According to r2SCAN, hexagonal Ta$_{3}$Sc$_{6}$C$_{6}$S$_{2}$Br [P6$_{3}$/mmc] (spin polarisation off) has a formation enthalpy of -1.23 eV/atom.